First-principles data

amorphous InGaZnO4 of low density (5.24 g/cm³), Ga atom (with a share of the trapped electrons; neighbours O at 1.86, 1.88 and 1.89 Å; nearest metal Zn at 2.59 Å; 1.56 Å from the defect) at an O vacancy with one H 2.4 Å away (charge -1; as H on metal; the missing O was bonded to 1 Ga and 2 Zn; the metals nearest to the vacant site are Zn at 1.5 Å, Ga at 1.6 Å, Zn at 1.6 Å, Zn at 3.5 Å and Ga at 3.6 Å) | r2SCAN (remark: a learned potential made the glass; metals trap two of the electrons, and in HSE06 such forms are almost never as stable as charge +1) | sphere-projected s population difference for the same atom (defective minus defect-free) 0.06